Computed values

Y<sub>2</sub>CoO<sub>4</sub> in No. 139; GGA-PBE; density: 5.992 g/cm³; mean distance to the nearest neighbour: 2.039 Å; lattice constant a: 3.722 Å; lattice constant c: 12.03 Å; mean distance from the Y site to its 9 nearest neighbours: 2.540 Å
Ge4Sn in I-4m2; GGA-PBEsol; volume: 26 Å³ per atom
Ce<sub>3</sub>In in No. 221, (110) plane strained biaxially by +1.5%, remaining dimensions unchanged; GGA-PBEsol; magnetic moment: 0.6 μB per atom
rhombohedral Sb in R-3m, -1.2% uniaxial strain along [0001]; GGA-PBE (remark: doubtful: the k-mesh, or the interpolation on it, may be too coarse); density of states within about 0.2 eV of the Fermi level: 0.059 states/eV per atom